DFT results

charge-compensated Nb-doped monoclinic ZrO2 (P21/c) with Nb on 12.5% of the metal sites and metal vacancies on 3.12% of the metal sites, fully relaxed Zr27Nb4O64 supercell, one special quasi-random structure; r2SCAN+rVV10; volumetric mass density 5.790 g/cm³; effective polar-mode frequency 343 1/cm
3C-CSi, Co replacing Si, most stable configuration of each charge state; HSE06 hybrid DFT (remark: not checked against measurements); V_rel (q = +1, E_F = VBM) -0.7 Å³; relaxation volume of the defect with charge +1, electron chemical potential at the CBM -1.1 Å³; strain derivative of the defect formation energy, dE_f/dε, for biaxial tension in the (001) plane, q = +1, E_F at the VBM 14 meV/%; ∂E_form/∂ε for [110] uniaxial loading with free lateral relaxation, tensile strain positive, charge +1, Fermi energy at the VBM 7 meV/%